crystal  space group  method  CIELAB lightness  color coordinate a*  CIE 1976 b* coordinate  C*_ab
Sc4Sn2CN  P-3m1  r²SCAN  78  1  6  6